Relaxed structures from a DFT study of Ag on Ge's site at the 30° Shockley partial in Ge (Fd-3m)

They can include metastable forms and reference structures, such as a clean host or a free molecule. Learned potentials proposed many of the starting structures, and made any amorphous part.

The defect in the perfect supercell (AgGe575, charge +1), relaxed in r2SCAN:
576
Lattice="20.8635 -19.6703 0 20.8635 19.6703 0 0 0 16.0607" pbc="T T T"
Ge 23.18 -16.397 0
Ge 23.175 -13.939 0.004
Ge 18.545 -13.114 -0.001
Ge 25.494 -13.122 0.007
Ge 18.543 -10.654 0.001
Ge 25.486 -10.665 0.013
Ge 20.862 -9.835 0.005
Ge 27.803 -9.846 0.018
Ge 13.909 -7.375 -0.001
Ge 20.861 -7.376 0.005
Ge 27.765 -7.39 0.04
Ge 16.226 -6.556 0.001
Ge 23.18 -6.557 0.009
Ge 16.227 -4.096 0.002
Ge 23.181 -4.098 0.005
Ge 11.591 -3.279 0
Ge 18.545 -3.277 0.002
Ge 25.5 -3.28 0.003
Ge 11.591 -0.819 0.002
Ge 18.545 -0.818 0.002
Ge 25.5 -0.822 0
Ge 6.953 -0.005 0
Ge 13.908 0 0.002
Ge 20.863 0.001 0.001
Ge 6.951 2.452 0.004
Ge 13.908 2.46 0.005
Ge 20.863 2.46 0
Ge 9.269 3.268 0.007
Ge 16.224 3.282 0.001
Ge 9.265 5.725 0.011
Ge 16.223 5.743 0.001
Ge 11.583 6.538 0.015
Ge 11.578 8.993 0.019
Ge 13.9 9.803 0.03
Ge 13.83 12.239 0.05
Ge 30.074 -6.577 0.051
Ge 19.703 -16.393 2.004
Ge 19.701 -13.935 2.007
Ge 26.654 -13.939 2.015
Ge 15.067 -13.114 2.004
Ge 22.019 -13.116 2.011
Ge 15.067 -10.654 2.005
Ge 22.015 -10.658 2.014
Ge 28.97 -10.662 2.023
Ge 10.431 -9.836 2.003
Ge 17.385 -9.834 2.009
Ge 24.332 -9.838 2.02
Ge 10.434 -7.377 2.003
Ge 17.385 -7.375 2.01
Ge 24.317 -7.381 2.028
Ge 31.273 -7.38 2.043
Ge 12.751 -6.556 2.006
Ge 19.703 -6.555 2.013
Ge 26.627 -6.558 2.041
Ge 33.597 -6.575 2.039
Ge 5.795 -4.1 2.002
Ge 12.751 -4.097 2.007
Ge 19.704 -4.096 2.011
Ge 26.659 -4.101 2.012
Ge 33.61 -4.113 1.984
Ge 8.113 -3.281 2.005
Ge 15.068 -3.277 2.009
Ge 22.022 -3.277 2.011
Ge 28.981 -3.284 2.005
Ge 35.925 -3.285 1.988
Ge 1.157 -0.822 2.001
Ge 8.113 -0.823 2.008
Ge 15.068 -0.818 2.01
Ge 22.022 -0.819 2.009
Ge 28.978 -0.825 2.004
Ge 35.931 -0.824 1.995
Ge 3.476 -0.003 2.005
Ge 10.431 -0.005 2.01
Ge 17.385 0.002 2.009
Ge 24.341 0 2.007
Ge 31.297 -0.013 1.99
Ge 38.248 -0.002 1.997
Ge 3.475 2.455 2.008
Ge 10.43 2.453 2.014
Ge 17.385 2.461 2.009
Ge 24.34 2.458 2.006
Ge 31.298 2.453 1.993
Ge 38.249 2.457 2.001
Ge 5.793 3.273 2.011
Ge 12.748 3.27 2.015
Ge 19.703 3.28 2.007
Ge 26.658 3.277 2.003
Ge 33.614 3.276 1.999
Ge 12.747 5.727 2.021
Ge 19.703 5.739 2.005
Ge 26.658 5.735 2.002
Ge 33.613 5.737 2.001
Ge 15.066 6.537 2.019
Ge 8.108 6.55 2.017
Ge 22.021 6.558 2.004
Ge 28.975 6.555 2.001
Ge 15.069 8.991 2.036
Ge 22.02 9.016 2
Ge 28.977 9.014 2.001
Ge 10.424 9.83 2.023
Ge 17.376 9.836 2
Ge 24.338 9.835 2.001
Ge 17.358 12.294 1.978
Ge 24.339 12.293 1.998
Ge 19.688 13.114 1.986
Ge 26.658 13.113 2.001
Ge 19.698 15.571 1.993
Ge 22.02 16.39 1.998
Ge 20.863 -17.213 4.012
Ge 23.18 -16.394 4.015
Ge 16.226 -13.933 4.012
Ge 23.179 -13.936 4.018
Ge 18.543 -13.113 4.015
Ge 25.497 -13.117 4.021
Ge 11.59 -10.654 4.01
Ge 18.542 -10.655 4.017
Ge 25.495 -10.659 4.025
Ge 13.908 -9.834 4.013
Ge 20.86 -9.835 4.022
Ge 27.812 -9.839 4.029
Ge 13.909 -7.375 4.015
Ge 20.854 -7.377 4.026
Ge 27.806 -7.38 4.036
Ge 9.274 -6.558 4.01
Ge 16.227 -6.555 4.018
Ge 23.168 -6.555 4.033
Ge 30.122 -6.561 4.047
Ge 9.274 -4.099 4.012
Ge 16.227 -4.096 4.018
Ge 23.181 -4.098 4.021
Ge 30.134 -4.102 4.017
Ge 37.087 -4.097 3.998
Ge 4.636 -3.28 4.009
Ge 11.591 -3.28 4.015
Ge 18.544 -3.276 4.019
Ge 25.5 -3.278 4.019
Ge 32.452 -3.282 3.993
Ge 4.636 -0.822 4.012
Ge 11.591 -0.822 4.018
Ge 18.545 -0.816 4.018
Ge 25.5 -0.82 4.016
Ge 32.454 -0.822 4.001
Ge 39.408 -0.82 4.005
Ge -0.001 -0.001 4.009
Ge 6.954 -0.003 4.015
Ge 13.909 -0.002 4.019
Ge 20.863 0.001 4.017
Ge 27.818 -0.003 4.012
Ge 34.772 -0.001 4.001
Ge 6.953 2.455 4.018
Ge 13.909 2.455 4.023
Ge 20.863 2.46 4.015
Ge 27.818 2.456 4.01
Ge 34.773 2.458 4.006
Ge 9.271 3.275 4.021
Ge 16.227 3.271 4.021
Ge 23.181 3.279 4.013
Ge 30.136 3.273 4.003
Ge 37.09 3.278 4.008
Ge 9.27 5.733 4.024
Ge 16.23 5.728 4.027
Ge 23.181 5.737 4.011
Ge 30.137 5.735 4.005
Ge 11.588 6.553 4.026
Ge 18.543 6.558 4.013
Ge 25.499 6.556 4.01
Ge 32.454 6.556 4.008
Ge 11.584 9.011 4.03
Ge 18.543 9.018 4.011
Ge 25.499 9.014 4.008
Ge 13.903 9.828 4.029
Ge 20.861 9.837 4.007
Ge 27.817 9.834 4.008
Ge 13.907 12.284 4.036
Ge 20.856 12.294 3.998
Ge 27.821 12.292 4.006
Ge 16.219 13.114 3.995
Ge 23.178 13.115 4.001
Ge 23.18 15.572 4.006
Ge 18.543 16.391 4.001
Ge 19.705 -16.391 6.019
Ge 19.704 -13.933 6.021
Ge 26.659 -13.934 6.028
Ge 15.068 -13.111 6.018
Ge 22.022 -13.114 6.025
Ge 15.067 -10.653 6.021
Ge 22.021 -10.656 6.028
Ge 28.976 -10.655 6.036
Ge 10.431 -9.835 6.018
Ge 17.385 -9.833 6.024
Ge 24.339 -9.836 6.032
Ge 10.431 -7.376 6.019
Ge 17.384 -7.375 6.028
Ge 24.338 -7.378 6.036
Ge 31.292 -7.376 6.049
Ge 12.749 -6.556 6.022
Ge 19.701 -6.554 6.032
Ge 26.656 -6.557 6.043
Ge 33.607 -6.552 6.02
Ge 5.797 -4.099 6.016
Ge 12.749 -4.098 6.023
Ge 19.704 -4.096 6.027
Ge 26.659 -4.099 6.028
Ge 33.612 -4.095 6.002
Ge 8.115 -3.279 6.019
Ge 15.067 -3.278 6.026
Ge 22.023 -3.276 6.027
Ge 28.977 -3.28 6.025
Ge 35.931 -3.277 6.007
Ge 1.161 -0.818 6.016
Ge 8.114 -0.821 6.022
Ge 15.068 -0.819 6.028
Ge 22.023 -0.819 6.025
Ge 28.977 -0.821 6.02
Ge 35.932 -0.818 6.009
Ge 3.478 0 6.019
Ge 10.432 -0.001 6.024
Ge 17.386 0 6.028
Ge 24.341 0 6.023
Ge 31.293 0.002 6.007
Ge 38.25 0.001 6.013
Ge 3.478 2.458 6.022
Ge 10.431 2.457 6.028
Ge 17.387 2.459 6.03
Ge 24.34 2.458 6.021
Ge 31.295 2.461 6.012
Ge 38.251 2.46 6.016
Ge 5.795 3.278 6.025
Ge 12.748 3.278 6.029
Ge 19.704 3.28 6.023
Ge 26.659 3.276 6.018
Ge 33.613 3.28 6.013
Ge 12.748 5.736 6.034
Ge 19.704 5.739 6.021
Ge 26.658 5.735 6.018
Ge 33.613 5.739 6.016
Ge 8.113 6.556 6.032
Ge 15.066 6.554 6.029
Ge 22.022 6.558 6.019
Ge 28.976 6.555 6.013
Ge 15.069 9.011 6.035
Ge 22.022 9.015 6.016
Ge 28.977 9.015 6.015
Ge 10.43 9.835 6.038
Ge 17.383 9.838 6.018
Ge 24.34 9.835 6.015
Ge 17.392 12.296 6.001
Ge 24.346 12.292 6.006
Ge 19.709 13.117 6.006
Ge 26.663 13.113 6.011
Ge 19.706 15.576 6.009
Ge 22.024 16.394 6.013
Ge 20.866 -17.209 8.026
Ge 23.184 -16.39 8.029
Ge 16.228 -13.93 8.025
Ge 23.183 -13.932 8.032
Ge 18.546 -13.111 8.029
Ge 25.501 -13.113 8.036
Ge 11.59 -10.653 8.026
Ge 18.545 -10.653 8.031
Ge 25.502 -10.655 8.039
Ge 13.908 -9.833 8.028
Ge 20.864 -9.834 8.035
Ge 27.82 -9.835 8.044
Ge 13.907 -7.375 8.031
Ge 20.865 -7.376 8.039
Ge 27.823 -7.376 8.05
Ge 9.271 -6.558 8.026
Ge 16.224 -6.555 8.034
Ge 23.186 -6.555 8.043
Ge 9.272 -4.098 8.028
Ge 16.227 -4.096 8.033
Ge 23.183 -4.098 8.036
Ge 30.14 -4.097 8.033
Ge 37.095 -4.091 8.013
Ge 4.641 -3.277 8.023
Ge 11.59 -3.278 8.031
Ge 18.545 -3.277 8.035
Ge 25.502 -3.279 8.036
Ge 32.455 -3.268 8.006
Ge 4.64 -0.819 8.026
Ge 11.591 -0.819 8.033
Ge 18.546 -0.818 8.035
Ge 25.501 -0.821 8.032
Ge 32.455 -0.811 8.013
Ge 39.413 -0.816 8.019
Ge 0.003 0.003 8.023
Ge 6.957 0.001 8.029
Ge 13.908 0.002 8.035
Ge 20.863 0.002 8.033
Ge 27.819 -0.003 8.029
Ge 34.774 0.005 8.016
Ge 6.956 2.459 8.032
Ge 13.908 2.462 8.037
Ge 20.863 2.46 8.031
Ge 27.818 2.457 8.027
Ge 34.775 2.463 8.019
Ge 9.273 3.28 8.035
Ge 16.224 3.282 8.037
Ge 23.182 3.279 8.029
Ge 30.133 3.283 8.018
Ge 37.092 3.282 8.022
Ge 9.274 5.739 8.039
Ge 16.226 5.745 8.04
Ge 23.181 5.737 8.027
Ge 30.135 5.741 8.023
Ge 11.591 6.561 8.041
Ge 18.544 6.559 8.029
Ge 25.499 6.556 8.025
Ge 32.453 6.559 8.023
Ge 11.591 9.02 8.046
Ge 18.545 9.017 8.026
Ge 25.499 9.014 8.024
Ge 13.908 9.843 8.04
Ge 20.864 9.838 8.023
Ge 27.817 9.833 8.024
Ge 13.92 12.3 8.003
Ge 20.886 12.295 8.005
Ge 27.817 12.292 8.024
Ge 16.235 13.12 8.006
Ge 23.197 13.116 8.013
Ge 23.188 15.574 8.019
Ge 18.55 16.396 8.016
Ge 30.143 -6.555 8.062
Ge 19.708 -16.388 10.033
Ge 19.706 -13.93 10.036
Ge 26.662 -13.932 10.043
Ge 15.069 -13.11 10.033
Ge 22.025 -13.112 10.039
Ge 15.067 -10.652 10.036
Ge 22.023 -10.653 10.043
Ge 10.43 -9.836 10.034
Ge 17.386 -9.833 10.038
Ge 24.343 -9.835 10.046
Ge 10.43 -7.376 10.035
Ge 17.385 -7.375 10.04
Ge 12.747 -6.556 10.037
Ge 19.703 -6.555 10.043
Ge 33.641 -6.548 10.006
Ge 5.797 -4.098 10.032
Ge 12.749 -4.097 10.038
Ge 19.705 -4.096 10.042
Ge 26.665 -4.1 10.045
Ge 33.616 -4.087 10.006
Ge 8.114 -3.279 10.036
Ge 15.066 -3.277 10.04
Ge 22.023 -3.277 10.042
Ge 28.985 -3.284 10.045
Ge 35.937 -3.272 10.021
Ge 1.166 -0.815 10.029
Ge 8.115 -0.819 10.037
Ge 15.067 -0.817 10.042
Ge 22.023 -0.819 10.04
Ge 28.98 -0.822 10.037
Ge 35.938 -0.813 10.021
Ge 3.483 0.003 10.033
Ge 10.432 0.001 10.04
Ge 17.385 0.002 10.041
Ge 24.341 0 10.039
Ge 31.291 0.014 10.015
Ge 38.255 0.007 10.026
Ge 3.481 2.461 10.037
Ge 10.432 2.462 10.043
Ge 17.386 2.462 10.043
Ge 24.341 2.458 10.037
Ge 31.294 2.472 10.025
Ge 38.254 2.465 10.029
Ge 5.798 3.28 10.04
Ge 12.749 3.284 10.046
Ge 19.703 3.281 10.038
Ge 26.658 3.278 10.034
Ge 33.614 3.284 10.025
Ge 19.703 5.74 10.039
Ge 26.657 5.736 10.034
Ge 33.614 5.743 10.03
Ge 8.115 6.56 10.047
Ge 15.064 6.572 10.049
Ge 22.021 6.559 10.034
Ge 28.976 6.555 10.032
Ge 22.022 9.017 10.033
Ge 28.976 9.015 10.033
Ge 17.385 9.845 10.032
Ge 24.34 9.836 10.031
Ge 17.435 12.301 9.989
Ge 24.341 12.294 10.03
Ge 19.739 13.121 10.008
Ge 26.659 13.113 10.032
Ge 19.718 15.579 10.02
Ge 22.033 16.398 10.026
Ge 28.983 -10.652 10.051
Ge 31.3 -9.827 10.056
Ge 24.348 -7.378 10.054
Ge 31.319 -7.367 10.072
Ge 26.674 -6.557 10.06
Ge 12.749 5.747 10.051
Ge 15.062 9.041 10.057
Ge 20.868 -17.205 12.041
Ge 23.186 -16.389 12.044
Ge 16.229 -13.927 12.04
Ge 23.183 -13.93 12.047
Ge 18.548 -13.11 12.043
Ge 11.59 -10.654 12.042
Ge 18.545 -10.652 12.046
Ge 13.908 -9.835 12.043
Ge 20.864 -9.834 12.049
Ge 13.907 -7.375 12.045
Ge 9.271 -6.557 12.043
Ge 16.225 -6.555 12.047
Ge 9.273 -4.098 12.043
Ge 16.227 -4.096 12.048
Ge 23.184 -4.098 12.05
Ge 37.115 -4.087 12.02
Ge 4.638 -3.278 12.04
Ge 11.59 -3.278 12.046
Ge 18.544 -3.276 12.048
Ge 32.459 -3.247 12.007
Ge 4.639 -0.819 12.042
Ge 11.591 -0.819 12.047
Ge 18.545 -0.817 12.048
Ge 25.501 -0.821 12.046
Ge 32.456 -0.786 12.02
Ge 39.42 -0.808 12.032
Ge 0.01 0.007 12.037
Ge 6.957 0.001 12.045
Ge 13.908 0.001 12.049
Ge 20.863 0.002 12.047
Ge 27.82 -0.002 12.044
Ge 34.779 0.011 12.027
Ge 6.957 2.46 12.048
Ge 20.863 2.46 12.046
Ge 27.817 2.457 12.042
Ge 34.776 2.472 12.033
Ge 16.224 3.283 12.049
Ge 23.181 3.279 12.044
Ge 30.135 3.276 12.038
Ge 37.096 3.284 12.037
Ge 23.18 5.738 12.043
Ge 30.136 5.737 12.04
Ge 18.542 6.563 12.045
Ge 25.498 6.557 12.041
Ge 32.453 6.556 12.039
Ge 18.542 9.022 12.043
Ge 25.498 9.015 12.04
Ge 20.86 9.839 12.039
Ge 27.816 9.834 12.04
Ge 20.862 12.297 12.036
Ge 27.818 12.293 12.041
Ge 13.962 12.397 12.005
Ge 16.275 13.122 11.979
Ge 23.181 13.115 12.039
Ge 23.183 15.573 12.037
Ge 18.563 16.405 12.025
Ge 25.503 -13.113 12.051
Ge 25.5 -10.654 12.055
Ge 27.824 -9.836 12.06
Ge 20.862 -7.376 12.051
Ge 27.845 -7.378 12.074
Ge 23.182 -6.556 12.054
Ge 30.193 -6.568 12.113
Ge 30.153 -4.105 12.054
Ge 25.503 -3.28 12.051
Ge 13.908 2.462 12.051
Ge 9.275 3.282 12.05
Ge 9.276 5.744 12.055
Ge 16.224 5.745 12.051
Ge 11.593 6.576 12.059
Ge 11.595 9.045 12.071
Ge 13.901 9.914 12.067
Ge 19.712 -16.386 14.049
Ge 15.068 -13.113 14.049
Ge 10.43 -9.836 14.049
Ge 10.431 -7.376 14.05
Ag 33.604 -6.562 14.04
Ge 5.796 -4.099 14.048
Ge 33.653 -4.064 13.965
Ge 35.95 -3.251 14.019
Ge 1.159 -0.82 14.046
Ge 28.978 -0.825 14.05
Ge 35.948 -0.789 14.032
Ge 3.477 -0.004 14.05
Ge 31.297 -0.007 14.041
Ge 38.267 0.015 14.04
Ge 31.297 2.458 14.046
Ge 38.256 2.472 14.045
Ge 26.658 3.277 14.049
Ge 33.614 3.277 14.044
Ge 26.657 5.736 14.049
Ge 33.613 5.739 14.047
Ge 22.02 6.559 14.05
Ge 28.975 6.555 14.047
Ge 22.02 9.018 14.048
Ge 28.976 9.015 14.048
Ge 17.377 9.844 14.048
Ge 24.338 9.836 14.047
Ge 17.366 12.303 14.029
Ge 24.34 12.294 14.046
Ge 19.692 13.116 14.042
Ge 26.658 13.113 14.048
Ge 19.703 15.574 14.039
Ge 22.022 16.391 14.044
Ge 19.706 -13.928 14.052
Ge 26.648 -13.945 14.06
Ge 22.025 -13.112 14.056
Ge 15.067 -10.653 14.051
Ge 22.021 -10.654 14.058
Ge 28.952 -10.68 14.073
Ge 31.266 -9.854 14.083
Ge 17.385 -9.834 14.054
Ge 24.341 -9.836 14.062
Ge 17.385 -7.375 14.055
Ge 24.339 -7.378 14.061
Ge 12.749 -6.557 14.052
Ge 19.703 -6.555 14.057
Ge 26.662 -6.56 14.068
Ge 12.75 -4.097 14.053
Ge 19.704 -4.096 14.056
Ge 26.663 -4.1 14.059
Ge 8.114 -3.279 14.051
Ge 15.067 -3.277 14.055
Ge 22.023 -3.278 14.056
Ge 28.983 -3.285 14.055
Ge 8.114 -0.82 14.053
Ge 15.068 -0.818 14.056
Ge 22.023 -0.819 14.055
Ge 10.431 -0.001 14.055
Ge 17.385 0.002 14.055
Ge 24.341 -0.001 14.053
Ge 3.474 2.454 14.052
Ge 10.431 2.459 14.058
Ge 17.385 2.462 14.055
Ge 24.34 2.458 14.051
Ge 5.792 3.268 14.056
Ge 12.748 3.28 14.058
Ge 19.703 3.281 14.053
Ge 12.747 5.742 14.062
Ge 19.702 5.74 14.052
Ge 8.103 6.536 14.065
Ge 15.061 6.57 14.056
Ge 15.055 9.037 14.057
Ge 31.274 -7.413 14.181
Ge 37.073 -4.104 16.036
Ge 32.475 -3.326 16.007
Ge 32.462 -0.84 16.038
Ge 34.775 -0.008 16.045
Ge 20.858 12.296 16.047
Ge 16.153 13.103 16.019
Ge 18.535 16.386 16.044
Ge 20.861 -17.215 16.058
Ge 16.226 -13.932 16.057
Ge 11.59 -10.654 16.056
Ge 13.908 -9.835 16.059
Ge 9.273 -6.557 16.057
Ge 9.273 -4.098 16.059
Ge 30.141 -4.116 16.059
Ge 4.636 -3.28 16.055
Ge 4.635 -0.823 16.058
Ge 39.406 -0.823 16.05
Ge 27.819 -0.003 16.057
Ge 27.817 2.455 16.056
Ge 34.772 2.458 16.051
Ge 23.181 3.279 16.058
Ge 30.135 3.275 16.053
Ge 37.092 3.277 16.054
Ge 23.18 5.737 16.057
Ge 30.136 5.736 16.054
Ge 18.542 6.56 16.059
Ge 25.498 6.557 16.056
Ge 32.453 6.556 16.055
Ge 18.54 9.019 16.053
Ge 25.498 9.015 16.055
Ge 20.858 9.838 16.054
Ge 27.816 9.834 16.055
Ge 27.819 12.293 16.055
Ge 23.179 13.114 16.051
Ge 23.18 15.572 16.052
Ge 20.862 19.667 16.054
